## HfO2(-111) (monoclinic, clean surface), one impact of a neutral 50 eV Kr atom, incident along the normal, aimed at a point 0.1 Å from the highest Hf atom, on a line that passes 1.69 Å from O at the top and 0.10 Å from Hf 0.9 Å below the top, slab at 0 K, at the moment of the greatest force on the projectile
r2SCAN+rVV10 on r2SCAN geometries results
remark: not checked against measurements; one trajectory, not a mean
potential energy relative to the slab at rest and the projectile at infinity: 35.48 eV